* trigonal K6V3Cl14 (P3): r²SCAN+U+rVV10 μ_0M_s 0.13 T